Simulation summary

Calculations on Cu on Si's site in HfSiO4 (space group I41/amd) with DFT-HSE06 yield a distance from the Cu atom to its nearest neighbour, O (charge +1) of 1.73 Å, a displacement of the Cu atom from the lattice site (charge +1) of 0.20 Å, a distance from the Cu atom to its nearest neighbour, O (charge 0) of 1.76 Å, a displacement of the Cu atom from the lattice site (charge 0) of 0.00 Å, a distance from the Cu atom to its nearest neighbour, O (charge -1) of 1.79 Å and a displacement of the Cu atom from the lattice site (charge -1) of 0.00 Å.